First-principles data

PBE gives a thin film exposing the (010) face of TaW (about 12 Å thick ({110} on the underlying cubic axes), with Nb for the outermost Ta) a calculated band gap of 0.00 eV.
PET-MAD-S 1.6 (machine-learned potential) predicts that monoclinic Mg2GeSnN4 in Pc, #7 has a volume of 12.9 Å³/atom.
PBEsol gives orthorhombic FeNbO4 in Cmmm, #65 (under +2% of biaxial strain in the (001) plane ({001} on the underlying tetragonal axes)) (remark: not the ground state; doubtful) a density of states within about 0.4 eV of the Fermi level of 0.250 states/eV per atom and a spin polarisation near the Fermi level of -17.84 %.
r2SCAN gives Al substituting for Si (site 3 of 8) in Hf3Zr3Pd2Si8 in Pm (6.25% Al) a density of states within about 0.4 eV of the Fermi level of 0.359 states/eV per atom.